Calculated properties

| compound | space group | case | theory | near-Fermi-level density of states (DOS, window half-width ≈ 0.4 eV) [states/eV per atom] | spin polarization around the Fermi energy [%] | net spin magnetization integrated over the cell [μ_B] | maximum local spin moment [μ_B] |
|---|---|---|---|---|---|---|---|
| MnB2 | P6/mmm | neutral H interstitial, 24-atom cell | revTPSS | 0.272 | 4.91 | 0.131 | 2.281 |